DFT results

- C on Si's site near the interface of nitrided SiO2 on 4H-SiC(11-20), 2.3 Å into the 4H-SiC from interface 2, at a site bonded to 3 C + 1 N: TASK (remark: one site in one model; shallow levels aren't counted) stable charge with the Fermi level at the VBM of 4H-SiC 0.00 e, stable charge with the Fermi level at the CBM of 4H-SiC -1 e